Simulation summary

| Formula | Space group | Functional | Remark | Result |
|---|---|---|---|---|
| orthorhombic TaSeCl | Pmn2₁ | vdW-DF-cx | - | ρ_calc 7.58 g/cm^3; E_hull (compound itself excluded from the hull) 25 meV per atom; D(E_F) 0.18 per eV per atom |
| orthorhombic RuTi₃O₈ | Pmmm | r2SCAN meta-GGA | - | maximum atomic magnetic moment μ_max 1.07 μB; magnetisation μ_0M 0.00 T; FM stabilisation energy against the most favourable competing order -46 meV per magnetic atom |
| orthorhombic FeScSi | Pnma | r2SCAN meta-GGA | - | ρ_calc 4.64 g/cm^3; E_hull (compound itself excluded from the hull) -5 meV per atom; E_coh 5.06 eV/atom; D(E_F) 0.41 per eV per atom |
| triclinic W₈Ti₂Se₁₃S₁₆ | P-1 | HSE06 hybrid DFT | - | calculated E_g^dir 1.21 eV |
| tetragonal Al₄Zn₇Ag₄GeTe₁₆ | P-4 | HSEsol | - | formation enthalpy -0.46 eV/atom |
| trigonal InYP₂ | P3m1 | r²SCAN+rVV10 | - | G 29 GPa; Young's modulus of elasticity 76 GPa |
| tetragonal AlPt₄Y | I4/mmm | r2SCAN meta-GGA | - | ρ_calc 15.25 g/cm^3; E_hull (compound itself excluded from the hull) -9 meV per atom; E_coh 6.19 eV/atom; D(E_F) 0.25 per eV per atom |
| cubic AlPtNb(111) | F-43m | r2SCAN meta-GGA | may be polar | surface formation energy 2.01 J m-2 |
| triclinic Al₉Ni₃O₁₆ | P1 | r2SCAN meta-GGA | - | G 75 GPa; Young's modulus of elasticity 201 GPa |
| rhombohedral Zr₃HfCa₄S₁₂ | R3 | r2SCAN meta-GGA | - | G 27 GPa; Young's modulus of elasticity 71 GPa |
| orthorhombic Cu₂KCsTeS | Pmmn | HSE06 hybrid DFT | - | calculated band-gap energy 2.47 eV |
| hexagonal MoB₂S₄ | P-6 | the study of doping limits (r²SCAN+rVV10, against HSE06's band edges) | - | Fermi-level limit for hole doping, measured upward from the top of the valence band -1.00 eV; n-type Fermi-level pinning position below the conduction band edge -0.61 eV; larger of the n-type and p-type doping limits -0.61 eV |